Computed values

compound  method  remark  length of the breaking W-N bond in the transition state [Å]  TS imaginary mode frequency with a frozen slab (absolute value) [1/cm]  q_ads(TS), net Bader charge [e]  zero-point vibrational energy correction to the forward reaction barrier [eV]
reaction W((CH3)3CN)(N(CH3)2)2* → W(N(CH3)2)2* + (CH3)3CN* on W(110)  rev-vdW-DF2  -  2.53  139  -1.21  -0.01
the reaction W((CH3)3CN)2(N(CH3)2)* → W((CH3)3CN)2* + N(CH3)2* on Si-terminated tetragonal WSi2(112)  rev-vdW-DF2  the barrier may be too low, as DFT didn't follow the whole path  2.91  49  -1.01  -0.06